Simulation summary

Calculations on CoRu<sub>3</sub> (P-6m2) with r2SCAN yield an enthalpy of formation of 0.11 eV per atom. With G0W0@r2SCAN, we obtain for In3Se4 (C2/m) (start: r²SCAN) a G0W0 electron lifetime at 2 eV of 4.8 fs, a G0W0 electron inelastic mean free path at 2 eV of 2.4 nm, a τ<sub>h</sub> at 2 eV (G₀W₀) of 13.3 fs, an inelastic mean free path (IMFP) of 2 eV holes from G₀W₀ of 5.2 nm and a G0W0 electron inelastic mean free path at 5 eV of 1.5 nm.